DFT results

When an O atom (neighbours Ga at 1.86 Å (which has 5 O), Zn at 1.94 Å (4 O), In at 2.13 Å (5 O); 2.62 Å from the defect) at an O vacancy (charge 0; the missing O was bonded to 2 Ga and 1 Zn; nearest metals Zn at 1.6 Å, Ga at 1.8 Å, Ga at 1.8 Å, Zn at 3.2 Å and In at 3.4 Å) in amorphous phase of InGaZnO<sub>4</sub> (270 K/ps quench) is calculated with r2SCAN ΔSCF (remark: not checked against measurements; a learned potential made the glass), the ΔBE(O 1s) relative to the O mean in the defect-free film is 0.05 eV.
When MoCl5 adsorbed on a full inhibitor layer of butylsilane (bound by SiH3(nBu) + H* → SiC4H11* + H2; 2.7 per nm²) on amorphous Al2O3 with 7.2 OH per nm² (1.11 nm² cell, gas at 10 Pa) is calculated with transition-state theory on HSE06-D3(BJ)//r2SCAN+rVV10 (remark: not checked against measurements; one patch of a glass that a learned potential made; the slab has a lower form; with estimated vibrations), the log10(equilibrium coverage) of the molecularly adsorbed species at 400 °C, as a fraction of sites and with reactions neglected is -5.7.
When the etch step (*Si)Ge(OH)3 + H2O(g) → *SiH + Ge(OH)4(g) (H2O breaking the last Ge-Si back bond; once the site has reacted with 2 H2O) on Si<sub>0.5</sub>Ge<sub>0.5</sub>(100)(2×1) with two H per dimer (one on each atom) (Ge site with initial Ge-O bond lengths of 1.78, 1.79 and 1.80 Å and Ge-Si of 2.39 Å, cleavage of the 2.39 Å bond, 1.22 nm² surface cell) is calculated with r2SCAN+rVV10 (remark: may include the relief of strain in an etched pit; one random arrangement of the alloy), the Δμ<sub>⊥</sub> per cell (outward positive, post-step minus pre-step surface, any gas product gone) is -0.04 e Å.
We ran DD-RSH-CAM on a C dopant on an Y site in YAG (Y<sub>3</sub>Al<sub>5</sub>O<sub>12</sub>) in Ia-3d, cubic (remark: the carriers may be the host's own; a charge may not be stable; this method missed its lab check) and found that its lower end of the stable charge-state range is -3 e.
We ran ωB97X-D3(BJ) on gaseous AlCl3(CO)⁻ (doublet, anion of: carbonyltrichloroaluminium) and found that its aluminum–chlorine distance (centre to ligand) is 2.153 angstrom, its Al–C distance is 2.024 angstrom, its smallest C–Al–Cl valence angle is 106 degrees, its largest C–Al–Cl bond angle is 115 degrees, its smallest chlorine–aluminum–chlorine angle is 110 degrees and its maximum bond angle θ(Cl-Al-Cl) is 111 degrees.
When the reaction [C2H3O2]* + Ru(C6H6)(chd) → [C2H3O2]Ru(C6H6)* + chd (Ru(C6H6)(chd) = (benzene)(1,3-cyclohexadiene)ruthenium) at a full inhibitor layer of acetic acid (bound by AcOH → C2H3O2* + ½ H2; 7.6 per nm²) on Ru (0001), bare (1.57 nm² surface unit cell, gas-phase pressure of 10 Pa) is calculated with transition-state theory on optB88-vdW//r2SCAN+rVV10 (remark: not checked against measurements; from a constrained structure, not a true saddle; the true top may be higher; with estimated vibrations), the Arrhenius activation energy E<sub>a</sub> with the adsorbed state as initial state, T = 250 °C is 2.72 eV, the log10 of the rate constant from the adsorbed state in s⁻¹ at 250 °C is -13.4 and the log10 of the probability of reaction per gas-surface collision at 250 °C is -28.3.
When the gas-phase dissociative electron attachment e⁻ + ZrCl(OEt) → ZrCl⁻ + OEt is calculated with PBE0-D3(BJ)//ωB97X-D3(BJ) (remark: not checked against measurements; a ground state's spin is unsure; a structure keeps a stray imaginary mode), the E<sub>th</sub> (thermochemical, 0 K) is 4.06 eV.
When wurtzite AlN with La on 16.7% of the cation sites ((0001) film at +3% biaxial strain, one quasi-random Al40La8N48 cell) is calculated with DFT (PBEsol) (remark: not checked against measurements), the open-circuit LA velocity along c, v<sub>L</sub>^D is 8.10 km s⁻¹.